First-principles data

rhombohedral manganese ditelluride (space group R-3m) was studied in LDA (VWN), where its theoretical band gap equals 0.0 eV.